1. ordered Cd$_{0.75}$Zn$_{0.25}$S (P-43m, cubic): DD-RSH-CAM with spin-orbit coupling calculated band gap 2.90 eV
2. In$_{2}$Te$_{3}$ (Cc, monoclinic), (110) surface plane: r2SCAN+rVV10 surface energy 0.48 J/m2
3. K$_{2}$S$_{3}$Sn$_{2}$ (I2$_{1}$3, cubic): r2SCAN+rVV10 formation energy -0.91 eV/atom
4. P$_{3}$Pd$_{2}$Sr$_{3}$ (Cmcm, orthorhombic), (041) surface plane: r2SCAN surface energy 0.84 J/m2